Crystal, Symmetry, Case, Method, Remark, Result
α-SiO2 (quartz) (10-10) with 7.6 vicinal Si–OH per nm², -, "etch step (*O)3Si(OH) + H2O(g) + H2O(g) → (*O)2Si(OH)2 + *OH + H2O(g) (H2O breaking the Si-O back bond, with a second H2O as the proton's relay), in-plane cell area of 1.31 nm²", r2SCAN+rVV10, -, "Δμ per cell along the outward normal (final minus initial surface, any gaseous product removed) 0.29 e Å"
"ZrO2 in the polar orthorhombic Pca2_1 structure with Y replacing 3.12% and Gd replacing 3.12% of the cations, charge-balanced by vacancies on 1.56% of the O sites", -, "fully relaxed, single Zr30YGdO63 SQS", HSE06, not checked against measurements, K_VRH 201 GPa; shear modulus (Voigt–Reuss–Hill average) 99 GPa
Ru(0001) with one hcp-bound O atom per four top-layer Ru atoms (2×2 periodicity), -, "surface Ru atom (bonded to 9 Ru, and to N of the adsorbate; 1.1 Å below the adsorbate-free surface's top heavy atom; one of 2 alike) beside intact adsorbed Mo(NtBu)2(NMe2)2, coverage = 0.57/nm2", r2SCAN+rVV10, -, smallest bonded Ru–Ru distance 2.62 Å; largest bonded Ru–Ru distance 2.77 Å; Ru(surface)-N(adsorbate) bond distance 2.23 Å
In-Ga-O in the amorphous phase (In:Ga at. ratio 1:2), -, "O atom (bonded to 1 In and 2 Ga; 3.29 Å from the defect) at interstitial H (charge -1; as a hydroxyl; nearest metals Ga at 2.4 Å, Ga at 2.4 Å, Ga at 2.5 Å, Ga at 2.7 Å and In at 2.9 Å)", r2SCAN, "not checked against measurements; a learned potential made the glass; metals trap two of the electrons, and in HSE06 such forms are almost never as stable as charge +1; includes a lasting rearrangement of the glass; without the cell's charged background, about 0.2 eV higher per unit of positive charge; with the core hole its sign may differ", "ΔEB(O 1s, initial state) with respect to the pristine-film O average 0.10 eV; initial-state O 1s core-level shift (CLS) from the same atom's binding energy in the pristine structure -0.04 eV"
In-Zn-O in the amorphous phase (In:Zn at. ratio 2:1), -, "O atom (bonded to 2 In and 1 Zn; to 2 In and 2 Zn without the defect; 3.13 Å from the defect) at an O vacancy holding one H (charge +1; as H on metal; the missing O was bonded to 3 In; nearest metals In at 1.7 Å, In at 2.0 Å, In at 3.3 Å, Zn at 3.5 Å and In at 3.6 Å)", r2SCAN, "not checked against measurements; a learned potential made the glass; includes a lasting rearrangement of the glass; without the cell's charged background, about 0.2 eV higher per unit of positive charge; with the core hole its sign may differ", "ΔEB(O 1s, initial state) with respect to the pristine-film O average -0.29 eV; initial-state O 1s core-level shift (CLS) from the same atom's binding energy in the pristine structure -0.16 eV"
oxygen interstitial near the heterointerface of an amorphous HfO2 film on amorphous InGaZnO4, -, "0.8 Å into the amorphous InGaZnO4 from interface 2, bonded to 1 Hf + 1 In + 1 O at charge +1, bonded to 1 Ga + 2 Hf at charge -2", r2SCAN, one site in one model; one charge is only metastable; includes a wider rearrangement of the stack; the defect moves or rebonds away from this site; its depth differs with its charge; the same calculation in HSE06 missed its lab check, (0/-1) charge transition level above the VBM of amorphous InGaZnO4 2.55 eV
wurtzite GaN, P63mc, "As on N's site next to interstitial Be, charge +2", r2SCAN, -, q_Bader(Ga) averaged over 2 atoms 1.9 Å from the defect center 1.39 e; q_Bader(N) averaged over 2 atoms 2.1 Å from the defect center -1.84 e; Bader effective charge of an individual Ga atom at a distance of 2.5 Å from the defect center 1.59 e; q_Bader(N) averaged over 2 atoms 2.8 Å from the defect center -1.60 e; Bader effective charge of an individual Ga atom at a distance of 2.9 Å from the defect center 1.60 e; Bader effective charge of an individual N atom at a distance of 2.9 Å from the defect center -1.84 e
In-Ga-O in the amorphous phase (In:Ga at. ratio 1:1), -, "In atom (bonded to 5 O at 2.11 to 2.21 Å), pristine structure from quench run 8", r2SCAN, "such values missed their lab check, which had only other elements; a learned potential made the glass", nuclear quadrupole interaction constant C_Q(¹¹⁵In) 118 MHz; EFG asymmetry parameter η 0.51
Pd at the coincidence interface of Mo(110) with Ti-terminated TiN(111), -, "one solute atom per 0.98 nm², matched at 14:13 surface cells, rotated by 0.8°, TiN strained by 0.2% and -2.7%", PBEsol, "not checked against measurements; an idealized interface, with no sites tried inside the TiN", "minimum segregation energy over all sites, relative to a substitutional site in bulk Mo (negative if bound) -0.74 eV"
amorphous In-Ga-Zn oxide (In:Ga:Zn = 1:4:1), -, "O atom (bonded to 3 Ga; to 3 Ga and 1 Zn without the defect; 3.55 Å from the defect) at an O vacancy holding one H (charge +1; as H on metal; the missing O was bonded to 1 In, 1 Ga and 2 Zn; nearest metals Zn at 1.9 Å, Zn at 1.9 Å, In at 2.2 Å, Ga at 2.5 Å and Ga at 3.6 Å)", r2SCAN, "not checked against measurements; a learned potential made the glass; without the cell's charged background, about 0.2 eV higher per unit of positive charge; with the core hole its sign may differ", "ΔEB(O 1s, initial state) with respect to the pristine-film O average -0.20 eV; initial-state O 1s core-level shift (CLS) from the same atom's binding energy in the pristine structure -0.54 eV"
Ga-Zn-O in the amorphous phase (Ga:Zn at. ratio 5:1), -, "Ga atom (neighbours O at 1.82, 1.90 and 1.93 Å; H at 1.54 Å; nearest metal Zn at 3.05 Å; 1.54 Å from the defect) at an O vacancy with one H 2.8 Å away (charge -1; as H on metal; the missing O was bonded to 3 Ga; the metals nearest to the vacant site are Ga at 1.5 Å, Ga at 1.6 Å, Ga at 2.3 Å, Ga at 2.9 Å and Ga at 3.1 Å)", HSE06 on r2SCAN geometries, such values missed their lab check; a learned potential made the glass; metals trap two of the electrons, nuclear quadrupole coupling constant C_Q of ⁷¹Ga -24.6 MHz; EFG asymmetry parameter η 0.69
In-Zn-O in the amorphous phase (In:Zn at. ratio 5:1), -, "O atom (neighbours In at 2.14 Å (which has 5 O), In at 2.18 Å (6 O), In at 2.18 Å (6 O), In at 2.37 Å (6 O); 3.35 Å from the defect) at an O vacancy (charge +2; the missing O was bonded to 2 In and 1 Zn; nearest metals Zn at 2.1 Å, In at 2.5 Å, In at 2.5 Å, Zn at 2.6 Å and In at 3.4 Å)", r2SCAN ΔSCF, "not checked against measurements; a learned potential made the glass; without the cell's charged background, about 0.2 eV higher per unit of positive charge", oxygen 1s core-level binding energy minus its mean value in the film without defects -0.15 eV